DFT results

[ωB97X-D3(BJ)] gaseous AlBr3(C2H4)⁺, doublet, cation of: tribromo(ethylene)aluminium: smallest Br-Al-C2H4 angle = 107 degrees, largest Br-Al-C2H4 angle = 109 degrees